DFT results

ordered Cd0.5Zn0.5O in I-42d, no. 122, neutral missing Zn atom, 32-atom supercell, referenced to the pure elements
functional: SevenNet-0 (machine-learned potential)
formation energy E_f: 5.38 eV

tetragonal BFe2, substitutional Al on the B site, 1 in every 8 substituted
functional: PBEsol
remark: doubtful
net magnetic moment of the simulation cell (spin only): 27.2 μ_B

pyrite-type N2Pd in Pa-3, no. 205
functional: M06-SX
remark: doubtful: the k-points may have missed a band edge, or a crossing of bands
computed largest spacing between adjacent energy levels near the Fermi level: 0.324 eV
computed E_gap (HOMO-LUMO): 0.324 eV

As2CuMn2O8(001) surface in P-1, no. 2, thickness t = 6.2 Å
functional: r²SCAN+rVV10
maximum atom-resolved spin moment: 4.218 μ_B

NiPd2Cd4 in I4/mmm
functional: SOGGA
remark: doubtful: the cell and its end members may not have kept one structure
energy relative to the composition-weighted average of Pd3Cd4 and Ni3Cd4 in their Immm forms: 8.310 meV per atom

Br6Ca2Mn in C2/m, no. 12, 2D form, 1L
functional: SCAN
electron affinity χ: 3.76 eV

PtV2(101) surface in I4/mmm, no. 139, thickness t = 12.9 Å
functional: GAM
computed bandgap energy: 0.00 eV

HfZrS2Te2 in C2/m, sheet, 1 layer
functional: optB88-vdW
WF: 5.10 eV

AlNb2 in I4/mcm, no. 140, neutral missing Nb atom, 24-atom simulation cell
functional: r2SCAN
average outward breathing displacement of the defect's nearest neighbours: -0.240 Å
greatest distance moved by any host atom: 0.446 Å

AgAu4Ga2La(11-20) surface in R-3m, no. 166, thickness t = 11.1 Å
functional: PBEsol
WF: 4.20 eV

FePPd in P4/nmm, no. 129
functional: PBEsol+DMFT
maximum dynamically screened moment of a d shell in the paramagnetic state: 0.463 μ_B
maximum equal-time d-shell moment: 1.703 μ_B

La2MgMnO6(11-20) surface in R-3, no. 148, thickness t = 5.5 Å
functional: r²SCAN+rVV10
remark: doubtful: it includes the strain energy of another functional's geometry
E_surf: 1.52 J/m2

Cu2Pt9W in P4/mmm, no. 123, substitutional Ni on the Cu site, 1 in every 8 substituted
functional: r²SCAN+rVV10
remark: doubtful
net magnetic moment of the simulation cell (spin only): 1.885 μ_B

O5Sc2Si in I41/amd, no. 141
functional: r2SCAN
a-axis length: 5.598 Å
unit-cell parameter c: 12.74 Å

GaInO8V2 in P2, no. 3
functional: SCAN+rVV10
remark: doubtful: it includes the strain energy of another functional's geometry
energy relative to the composition-weighted average of InVO4 and GaVO4 in their P2/c forms: 16.52 meV per atom

IrGe4 in P3121, Cr substituting for Ge (site 1 of 3), 1 in 24
functional: HSE06
density of states within about 0.4 eV of the Fermi energy: 0.186 states/eV per atom
DOS spin polarization near EF: 10.35 %
net magnetic moment of the simulation cell (spin only): 3.944 μ_B
maximum atom-resolved spin moment: 3.769 μ_B